DFT results

α-cristobalite SiO2(101) with 4.9 single silanols per nm², band of the Si-O stretch of OH bonded to Si (2 modes per cell) at the reacting site before the step Hf-O-H* + SiH(NMe2)3 → Hf-O-SiH(NMe2)2* + HNMe2 (earlier: HfCl4 binds at O-H and loses Cl as HCl, then H2O replaces the grafted group's Cl with OH, releasing HCl (three times)), 1.6 nm² cell by GGA-PBEsol (remark: not checked against measurements; rough, from few k-points) -> IIR per cell (in-plane, x + y) 180 km/mol
otherwise H-covered Si(001)-2×1, band of the antisymmetric deformation of SiH3 bonded to Si (mixed with the antisymmetric deformation of SiH3 bonded to Ge; 2 modes per cell) at the reacting site after the step Si2H6(g) → SiH3* + SiH3* (at the two atoms of one dimer (bare Si and bare Ge)), 2.4 nm² cell by r2SCAN+rVV10 (remark: not checked against measurements; the product may have lower forms) -> IR intensity per cell with the field normal to the surface 3.4 km/mol
amorphous InGaZnO4 with 6.9 OH per nm², band of the umbrella of CH3 bonded to Ga (one mode per cell) at the reacting site after the step O-GaMe2* + H2O → O-GaMe(OH)* + CH4 (earlier: GaMe3 binds at O-H and loses Me as CH4), 1.2 nm² cell by rev-vdW-DF2 (remark: not checked against measurements; one small patch, and a learned potential made the glass; the product may have lower forms) -> IR intensity per cell with the field normal to the surface 1.4 km/mol